DFT results

compound	system	functional	remark	result
unmodified aluminum (111)	ordered monolayer of the thiol C6H6S (R-SH → RS* + ½ H2, R = phenyl), molecular coverage 4.15 nm⁻², 2 per periodic cell	rev-vdW-DF2	not checked against measurements; a thicker slab binds a little more weakly	SAM formation energy per molecule vs the unfunctionalized surface and gas-phase precursor (negative if exothermic) -1.40 eV; ΔE_rxn per unit area (vs uncoated surface + gas, negative if exothermic) -5.8 eV/nm²
unmodified palladium (111)	ordered monolayer of the amine C8H19N (R-NH2 → RNH2*, R = octyl), molecular coverage 5.09 nm⁻², 1 per periodic cell	rev-vdW-DF2	not checked against measurements; r2SCAN+rVV10's magnetism here may be an artefact	SAM formation energy per molecule vs the unfunctionalized surface and gas-phase precursor (negative if exothermic) -1.39 eV; ΔE_rxn per unit area (vs uncoated surface + gas, negative if exothermic) -7.1 eV/nm²; WF of the uncoated surface 5.57 eV
unmodified WO₃(001) in the monoclinic phase	ordered monolayer of the thiol C11H25NS (R-SH → RS* + H*, R = 11-aminoundecyl, H* on a surface anion), molecular coverage 3.69 nm⁻², 2 per periodic cell	optB88-vdW on rev-vdW-DF2 geometries	not checked against measurements; protons moved, so the layer isn't quite the equation's product	SAM formation energy per molecule vs the unfunctionalized surface and gas-phase precursor (negative if exothermic) -2.32 eV
bare Pt(111)	ordered monolayer of the sulfonic acid C18H38O3S (R-SO3H → RSO3* + ½ H2, R = octadecyl), 5 molecules per nm², 1 per cell	optB88-vdW on rev-vdW-DF2 geometries	not checked against measurements; includes a rearrangement of the surface	SAM formation energy per molecule vs the unfunctionalized surface and gas-phase precursor (negative if exothermic) -2.57 eV
unmodified rhodium (111)	ordered monolayer of the phosphonic acid C6H7O3P (R-PO(OH)2 → RPO3H* + ½ H2, R = phenyl), molecular coverage 3.22 nm⁻², 1 per periodic cell	BEEF-vdW on rev-vdW-DF2 geometries	not checked against measurements	SAM formation energy per molecule vs the unfunctionalized surface and gas-phase precursor (negative if exothermic) -1.28 eV; WF of the uncoated surface 5.37 eV
bare rutile SnO₂(110)	ordered monolayer of the thiol C6H5F9S (R-SH → RS* + H*, R = 1H,1H,2H,2H-perfluorohexyl, H* on a surface anion), molecular coverage 3.11 nm⁻², 2 per periodic cell	optB88-vdW on rev-vdW-DF2 geometries	not checked against measurements; sensitive to the slab's thickness	SAM formation energy per molecule vs the unfunctionalized surface and gas-phase precursor (negative if exothermic) -2.53 eV
unmodified gold (111)	ordered monolayer of the amine C10H6F17N (R-NH2 → RNH2*, R = 1H,1H,2H,2H-perfluorodecyl), molecular coverage 2.29 nm⁻², 1 per periodic cell	rev-vdW-DF2	not checked against measurements; without the herringbone reconstruction	SAM formation energy per molecule vs the unfunctionalized surface and gas-phase precursor (negative if exothermic) -1.40 eV; ΔE_rxn per unit area (vs uncoated surface + gas, negative if exothermic) -3.2 eV/nm²; WF of the uncoated surface 5.47 eV
bare rutile GeO₂(110)	ordered monolayer of the alcohol C18H38O (R-OH → RO* + H*, R = octadecyl, H* on a surface anion), molecular coverage 2.8 nm⁻², 1 per periodic cell	r2SCAN+rVV10 on rev-vdW-DF2 geometries	not checked against measurements; sensitive to the slab's thickness	SAM formation energy per molecule vs the unfunctionalized surface and gas-phase precursor (negative if exothermic) -3.15 eV
clean RuAl(110) surface	ordered monolayer of the carboxylic acid C3H6O2 (R-COOH → RCOO* + ½ H2, R = ethyl), molecular coverage 3.99 nm⁻², 1 per periodic cell	rev-vdW-DF2	not checked against measurements; r2SCAN+rVV10's magnetism here may be an artefact	SAM formation energy per molecule vs the unfunctionalized surface and gas-phase precursor (negative if exothermic) -1.43 eV; ΔE_rxn per unit area (vs uncoated surface + gas, negative if exothermic) -5.7 eV/nm²; WF of the uncoated surface 4.95 eV
clean wz-ZnO(101̄0) surface	ordered monolayer of the carboxylic acid C7H5F9O2 (R-COOH → RCOO* + H*, R = 1H,1H,2H,2H-perfluorohexyl, H* on a surface anion), molecular coverage 2.39 nm⁻², 2 per periodic cell	r2SCAN+rVV10 on rev-vdW-DF2 geometries	not checked against measurements	SAM formation energy per molecule vs the unfunctionalized surface and gas-phase precursor (negative if exothermic) -3.09 eV
unmodified tantalum (110)	ordered monolayer of the alkyne C20H38 (R-C≡CH → RCC* + ½ H2, R = octadecyl), molecular coverage 4.35 nm⁻², 1 per periodic cell	r2SCAN+rVV10 on rev-vdW-DF2 geometries	not checked against measurements	SAM formation energy per molecule vs the unfunctionalized surface and gas-phase precursor (negative if exothermic) -5.78 eV; WF of the uncoated surface 5.01 eV
unmodified niobium (110)	ordered monolayer of the carboxylic acid C11H5F17O2 (R-COOH → RCOO* + ½ H2, R = 1H,1H,2H,2H-perfluorodecyl), molecular coverage 2.61 nm⁻², 1 per periodic cell	BEEF-vdW on rev-vdW-DF2 geometries	not checked against measurements; a carboxylate has bent over, and binds through its carbon too	SAM formation energy per molecule vs the unfunctionalized surface and gas-phase precursor (negative if exothermic) -3.42 eV
unmodified cobalt (0001)	ordered monolayer of the carboxylic acid C7H5F9O2 (R-COOH → RCOO* + ½ H2, R = 1H,1H,2H,2H-perfluorohexyl), molecular coverage 3.17 nm⁻², 1 per periodic cell	BEEF-vdW on rev-vdW-DF2 geometries	not checked against measurements	SAM formation energy per molecule vs the unfunctionalized surface and gas-phase precursor (negative if exothermic) -1.22 eV; WF of the uncoated surface 5.14 eV
unmodified nickel (111)	ordered monolayer of the thiol C12H26S (R-SH → RS* + ½ H2, R = dodecyl), molecular coverage 4.81 nm⁻², 1 per periodic cell	optB88-vdW on rev-vdW-DF2 geometries	not checked against measurements	SAM formation energy per molecule vs the unfunctionalized surface and gas-phase precursor (negative if exothermic) -2.96 eV
H-passivated diamond(111) surface, with every outermost C atom capped by one H	ordered monolayer of the alkene C10H20 (C-H* + R-CH=CH2 → C-CH2CH2R*, R = octyl), molecular coverage 3.65 nm⁻², 1 per periodic cell	r2SCAN+rVV10 on rev-vdW-DF2 geometries	not checked against measurements	SAM formation energy per molecule vs the unfunctionalized surface and gas-phase precursor (negative if exothermic) -0.94 eV
bare CoSi2(111), ending in a Si-Co-Si trilayer	ordered monolayer of the carboxylic acid C9H18O2 (R-COOH → RCOO* + ½ H2, R = octyl), molecular coverage 3.28 nm⁻², 2 per periodic cell	BEEF-vdW on rev-vdW-DF2 geometries	not checked against measurements	SAM formation energy per molecule vs the unfunctionalized surface and gas-phase precursor (negative if exothermic) -1.29 eV; WF of the uncoated surface 5.37 eV
unmodified rhenium (0001)	ordered monolayer of the phosphonic acid C12H27O3P (R-PO(OH)2 → RPO3H* + ½ H2, R = dodecyl), molecular coverage 5.08 nm⁻², 1 per periodic cell	r2SCAN+rVV10 on rev-vdW-DF2 geometries	not checked against measurements	SAM formation energy per molecule vs the unfunctionalized surface and gas-phase precursor (negative if exothermic) -3.51 eV; WF of the uncoated surface 5.17 eV
unmodified copper (110)	ordered monolayer of the amine C6H7N (R-NH2 → RNH2*, R = phenyl), molecular coverage 3.72 nm⁻², 1 per periodic cell	rev-vdW-DF2	not checked against measurements; a thicker slab binds a little more weakly	SAM formation energy per molecule vs the unfunctionalized surface and gas-phase precursor (negative if exothermic) -1.04 eV; ΔE_rxn per unit area (vs uncoated surface + gas, negative if exothermic) -3.9 eV/nm²
clean ZrN(100) surface	ordered monolayer of the amine C12H27N (R-NH2 → RNH2*, R = dodecyl), molecular coverage 4.77 nm⁻², 1 per periodic cell	BEEF-vdW on rev-vdW-DF2 geometries	not checked against measurements	SAM formation energy per molecule vs the unfunctionalized surface and gas-phase precursor (negative if exothermic) -1.48 eV; WF of the uncoated surface 2.72 eV
bare Mo(110)	ordered monolayer of the thiol C11H25NS (R-SH → RS* + ½ H2, R = 11-aminoundecyl), 4.09 molecules per nm², 2 per cell	BEEF-vdW on rev-vdW-DF2 geometries	not checked against measurements	SAM formation energy per molecule vs the unfunctionalized surface and gas-phase precursor (negative if exothermic) -2.97 eV; WF of the uncoated surface 4.80 eV
clean TiC(100) surface	ordered monolayer of the thiol C12H26S (R-SH → RS* + ½ H2, R = dodecyl), molecular coverage 5.36 nm⁻², 1 per periodic cell	rev-vdW-DF2	not checked against measurements	SAM formation energy per molecule vs the unfunctionalized surface and gas-phase precursor (negative if exothermic) -1.60 eV; ΔE_rxn per unit area (vs uncoated surface + gas, negative if exothermic) -8.6 eV/nm²; WF of the uncoated surface 4.66 eV
H/Ge(100)-(2×1) (1 H on each dimer atom)	ordered monolayer of the alkene C14H12 (Ge-H* + R-CH=CH2 → Ge-CH2CH2R*, R = biphenyl-4-yl), molecular coverage 3.13 nm⁻², 2 per periodic cell	optB88-vdW on rev-vdW-DF2 geometries	not checked against measurements	SAM formation energy per molecule vs the unfunctionalized surface and gas-phase precursor (negative if exothermic) -2.07 eV
bare NiAl(110)	ordered monolayer of the carboxylic acid C7H6O2 (R-COOH → RCOO* + ½ H2, R = phenyl), 3.46 molecules per nm², 2 per cell	r2SCAN+rVV10 on rev-vdW-DF2 geometries	not checked against measurements	SAM formation energy per molecule vs the unfunctionalized surface and gas-phase precursor (negative if exothermic) -1.84 eV; WF of the uncoated surface 4.86 eV
bare Ag(111)	ordered monolayer of the phosphonic acid C11H25O3P (R-PO(OH)2 → RPO3H* + ½ H2, R = undecyl), 4.63 molecules per nm², 1 per cell	optB88-vdW on rev-vdW-DF2 geometries	not checked against measurements	SAM formation energy per molecule vs the unfunctionalized surface and gas-phase precursor (negative if exothermic) -2.43 eV